formula & symmetry & theory & unscreened plasma energy of the conduction electrons [eV] & lowest principal unscreened plasma frequency [eV] & position of the lowest plasmon resonance [eV] & localized surface plasmon resonance quality factor −ε$_1$/ε$_2$ at 633 nm & solar absorptivity of the opaque material [%] & T$_{lum}$ (film thickness 10 nm) [%] \\
\hline
MgHfIr$_2$ & P4/mmm & r²SCAN & 3.13 & 0.90 & 16.85 & 0.23 & 42 & 24 \\